Calculated properties

thermal ALD of NiSi on Ni/Si-terminated NiSi(111) from Ni(tmeda)Cl2, then SiH4, then H2, doses: 10 Pa for 2 s then 100 Pa for 10 s then 100 Pa for 10 s, with 5 s purges, tmeda: tetramethylethylenediamine | a mean-field microkinetic model on optB88-vdW//rev-vdW-DF2 (worse than guessing on published processes) (remark: this model missed its lab check; growth from the precursor alone may be false; the model has no sink for the precursor's carbon, so any that stays limits growth; some by-products' volatility is assumed; no growth of NiSi; that may be false, as this functional puts deposition too far uphill; not yet steady) | net per-cycle Ni growth at 100 °C: 0.010 atoms/nm² | net per-cycle Si growth at 100 °C: 0.00 atoms/nm²
distorted cubic TaN(100) without adsorbates, surface Ta atom (bonded to H and 5 N; 0.5 Å below the adsorbate-free surface's top heavy atom) beside reacted EtCOOH (split into C3H5O2 (on Ta) and H (on Ta)), adsorbate coverage of 0.65 per nm² | r²SCAN ΔSCF on r²SCAN+rVV10 geometries (remark: its lab check passed, but had no case like this; the thin slab distorts; the surface is metastable, as it has a lower form; the slab is probably too thin, so it may be 0.4 eV off; other products may be lower) | XPS chemical shift of Ta 4f7/2 from the substrate component: -0.18 eV | initial-state term of ΔE$_B$(Ta 4f7/2) relative to the substrate line: -0.33 eV | final-state component of the Ta 4f7/2 CLS (referenced to the substrate line): 0.15 eV
gas-phase ion-pair formation e⁻ + IrCp(PH3) → IrCp⁻ + PH3⁺ + e⁻ | B2GP-PLYP-D3(BJ)//ωB97X-D3(BJ) (remark: not checked against measurements) | thermochemical threshold E$_{th}$(0 K): 11.09 eV
methylated amorphous SiO$_2$ as a model for SiOCH, with 2.8 Si–CH$_3$ nm⁻² and 1.4 OH nm⁻², tricarbonyl(2,3-dimethylbutadiene)ruthenium adsorbed on a full inhibitor layer of acetic acid (bound by AcOH + OH* → C2H3O2* + H2O; 0.7 per nm²), A = 1.45 nm² per cell | rev-vdW-DF2//r²SCAN+rVV10 (remark: not checked against measurements; one patch of a glass that a learned potential made; the slab may have a lower form) | molecular E$_{ads}$, negative for exothermic adsorption: -0.51 eV
InGaZnO$_4$ [P2/m, #10], N substitutional on O paired with an O vacancy (N$_{\mathrm{O}}$–V$_{\mathrm{O}}$), cation-ordered, O sites with 2 Ga + 2 Zn (mean 2.03 Å) and 3 In + 1 Zn (mean 2.12 Å) neighbours, moment 1 μB in charge state +2 and 0 μB in charge state +1, metastable configuration at charge +1 | r2SCAN (remark: the pair isn't bound at some charges; such values missed their lab check) | lattice relaxation energy in charge state +2, starting from the relaxed structure of charge state +1: 0.85 eV | S$_{HR}$ in charge state +2, from the geometry of charge state +1: 33 | accepting-mode phonon energy ħΩ for charge state +2, along the +2/+1 configuration coordinate: 20 meV | lattice relaxation energy in charge state +1, starting from the relaxed structure of charge state +2: 0.94 eV | S$_{HR}$ in charge state +1, from the geometry of charge state +2: 34 | accepting-mode phonon energy ħΩ for charge state +1, along the +2/+1 configuration coordinate: 22 meV
self-trapped holes (a peroxide at charge +2) in amorphous In-Ga-Zn oxide (In:Ga:Zn = 1:4:1), on atoms within a few Å of an O site at the top of the valence band, originally bonded to Ga at 1.86 Å, Zn at 2.01 Å, Zn at 2.03 Å, Zn at 2.19 Å, Fermi level at the conduction band minimum, against the perfect film | HSE06 (remark: a learned potential made the glass; not checked against measurements, and a related check on crystals missed; one site in one model) | defect formation energy E^f[X^q] for q = +2: 4.08 eV
β-Si3N4(0001) with 6.0 NH2 and 6.0 NH per nm², C atom (in C6H19HfN4; bonded to 2 H, N and C; one of 2 alike) of the adsorbed product of the step N-Hf(NEtMe)3* + N2H4 → N-Hf(NEtMe)2(NHNH2)* + HNEtMe (earlier: Hf(NEtMe)4 binds at N-H and loses NEtMe as HNEtMe), coverage 0.67 per nm² | r²SCAN ΔSCF on r²SCAN+rVV10 geometries (remark: not checked against measurements; the product may have lower forms) | XPS chemical shift of C 1s vs. C bonded to 2 H, N and C in Hf(NEtMe)4(g): -1.46 eV | initial-state part of the C 1s shift (relative to C bonded to 2 H, N and C in gaseous Hf(NEtMe)4): -0.59 eV | final-state (screening) part of the C 1s shift (relative to C bonded to 2 H, N and C in gaseous Hf(NEtMe)4): -0.87 eV
gas-phase DEA reaction SnFCl + e⁻ → SnCl⁻ + F | PBE0-D3(BJ)//ωB97X-D3(BJ) (remark: not checked against measurements) | thermochemical threshold E$_{th}$(0 K): 3.58 eV
C$_2$F$_5$⁺ + C$_2$F$_5$ + 2e⁻ channel in electron ionization of gaseous C$_4$F$_{10}$, parent molecule: decafluorobutane | PBE0-D3(BJ)//ωB97X-D3(BJ) | thermochemical threshold E$_{th}$(0 K): 12.72 eV
solid Os2(C5HF6N2)2(CO)6 (C5HF6N2 has SMILES FC(F)(F)c1cc(C(F)(F)F)[n-]n1), 2 formula units per primitive cell of the P$\bar{4}$21m molecular crystal | rev-vdW-DF2 | shortest intermolecular d(Os···O): 4.19 Å
c-Si, substitutional Se impurity paired with O in an interstitial position (Se$_{\mathrm{Si}}$–O$_{\mathrm{i}}$), q = +2, point group Cs | r2SCAN | average distance between the defect O and its 2 neighbouring Si atoms in a supercell of 64 lattice sites sampled at a single k-point: 1.613 Å | net integrated spin magnetization: 0 μ_B
Mo/Ir(111) (single adatom, 1.5% biaxial compression) | transition-state theory on r²SCAN+rVV10 (remark: not checked against measurements) | hopping rate per path in the easiest direction at 25 °C: 4600 s⁻¹ | hopping rate per path in the easiest direction at 100 °C: 280000 s⁻¹ | hopping rate per path in the easiest direction at 250 °C: 3.1e+07 s⁻¹ | hopping rate per path in the easiest direction at 400 °C: 4.1e+08 s⁻¹
alpha-Al$_2$O$_3$ [R$\bar{3}$c, #167], Ge substitutional on Al (Ge$_{\mathrm{Al}}$), +1 charge state, 1 × 10²⁰ defects per cm³, excluding scattering by free carriers, isotropic average | r²SCAN + T-matrix and Boltzmann transport (remark: this method missed its lab check on dopants that give free carriers; the defect's scattering is probably a little low) | k$_L$ (T = 300 K, boundary scattering length 20 nm): 12.0 W/(m K) | k$_L$ (T = 300 K, boundary scattering length 100 nm): 19.6 W/(m K) | k$_L$ (T = 300 K, boundary scattering length 1000 nm): 28.7 W/(m K)
gas-phase reaction SbPh3 → SbPh2 + Ph | a collision-limit estimate on r²SCAN-D4//PBE0-D3(BJ) (remark: not checked against measurements) | maximum possible log10 k∞ at 200 °C, k∞ in s⁻¹: -8.4 | maximum possible log10 k∞ at 300 °C, k∞ in s⁻¹: -3.4 | maximum possible log10 k∞ at 400 °C, k∞ in s⁻¹: 0.2
oxygen-modified ML MoS$_2$ (8.6 S/nm² replaced, each by 2 O), surface area of 1.40 nm² per cell | r²SCAN+rVV10 (remark: a rebuilt layer, which a real surface needn't reach; from a provisional projection) | avg. ICOHP (Mo–S back bonds, intact), before modification, surface Mo binding 4 added O: -3.46 eV | average Mo-S back-bond ICOHP after surface modification (unbroken bonds, surface Mo with 4 added O): -3.07 eV
B-doped Ge (Fd-3m, 3.4×10²⁰ cm⁻³, 0.781 at.% substitutional B), periodic dopants in charge state q = 0, undoped lattice parameters from r2SCAN, w/o SOC, CB edge taken as E$_c$(L) | TASK on r²SCAN geometries (remark: not checked against measurements) | energy shift of the top of the valence band on doping, with the cores of the host atoms lined up: 0.031 eV | unfolded weight at the valence band edge E$_v$: 100 % | fraction of the valence band edge state on boron: 0.7 % | change in CBM energy due to doping, with the host atom cores as reference: 0.010 eV | spectral weight P$_{Km}$(k) of the conduction band edge state: 99 % | atom-projected weight of B at the conduction band edge E$_C$: 0.4 %
wurtzite AlN [P63mc], Be on Al's site, charge -1, no free-carrier scattering, 1e20 defects/cm³, averaged over directions | HSE06 (partly with r²SCAN force constants) + T-matrix and Boltzmann transport (remark: the same calculation in r2SCAN missed its lab check on dopants that give free carriers; the defect's scattering is probably a little low) | lattice thermal conductivity κ$_L$ at 200 K: 469 W/(m K) | lattice thermal conductivity κ$_L$ at 400 K: 180 W/(m K) | lattice thermal conductivity κ$_L$ at 600 K: 113 W/(m K)
bixbyite In$_2$O$_3$ [Ia$\bar{3}$, #206], Y substitutional on In (Y$_{\mathrm{In}}$), C2 site of the In sublattice, no net charge, 1x10^20 defects per cm^3 | r²SCAN + T-matrix and Boltzmann transport (remark: this method missed its lab check) | LTC at room temperature with the defect modelled solely by its mass difference ΔM: 13.3 W/(m K) | lattice thermal conductivity at room temperature with defect scattering from force-constant changes only: 13.3 W/(m K)
SiH$_3$N(CH$_3$)$_2$ adsorbate on the Co/Si-terminated CoSi(100) facet | optB88-vdW//rev-vdW-DF2 (remark: the same calculation in rev-vdW-DF2 missed its lab check on binding energies; some starts fell apart, so it may be short-lived) | harmonic ΔG$_{ads}$ at 200 °C, 10 Pa: -0.55 eV | harmonic ΔG$_{ads}$ at 300 °C, 10 Pa: -0.26 eV | harmonic ΔG$_{ads}$ at 400 °C, 10 Pa: 0.02 eV
clean Mo(110), reaction [C4H7O]* + Mo(PhEt)2 → [C4H7O]Mo(PhEt)* + PhEt (Mo(PhEt)2 = bis(ethylbenzene)molybdenum) at a full inhibitor layer of butanal (bound by butanal → C4H7O* + ½ H2; 5.9 per nm²), A = 1.54 nm², P = 10 Pa | transition-state theory on optB88-vdW//r²SCAN+rVV10 (remark: not checked against measurements; a higher saddle may lie on the way; from a constrained structure, not a true saddle; the true top may be higher; with estimated vibrations) | log10 of the rate constant from the adsorbed state in s⁻¹ at 250 °C: -15.5
polar orthorhombic (Pca21) Hf0.5Zr0.5O2 with La on 6.25% of the cation sites and Ta on 6.25% of the cation sites, stress-free, one quasi-random Hf14Zr14La2Ta2O64 cell, uniform polarization reversal with oxygen crossing the cation planes, through Pbcm | r2SCAN (remark: the same calculation in r2SCAN+rVV10 missed its lab check; real films switch at far lower fields) | intrinsic switching field from the maximum slope of the energy path, forward: 16.9 MV/cm | backward intrinsic coercive field (maximum-slope estimate from the switching path): 15.9 MV/cm
Au [Fm$\bar{3}$m, #225], isolated 1.91 nm thick (111) slab, 8 monolayers | RPBE on rescaled r²SCAN geometries (remark: this method missed its lab check on elements' work functions) | work function Φ: 4.97 eV
amorphous In-Ga-Zn oxide (In:Ga:Zn = 1:3:6), O atom (bonded to 1 In and 3 Zn at 1.99 to 2.22 Å), defect-free, quenched sample 2 | r²SCAN with semicore states (remark: such values missed their lab check; a learned potential made the glass) | ¹⁷O QCC (C_Q): 3.28 MHz
ScAu$_2$In [Fm$\bar{3}$m, #225], r2SCAN-optimized geometry | LAK + Boltzmann transport with a constant mean free path (remark: not checked against measurements) | orbital MR (B ⊥ I, Bλ = 100 T nm, three-axis average): 1.5 % | orbital MR (B ⊥ I, Bλ = 1000 T nm, three-axis average): 43 % | longitudinal Lorentz-force magnetoresistance Δρ/ρ$_0$ (three-axis mean, B × mean free path = 100 T nm): 1.1 % | longitudinal Lorentz-force magnetoresistance Δρ/ρ$_0$ (three-axis mean, B × mean free path = 1000 T nm): 15 %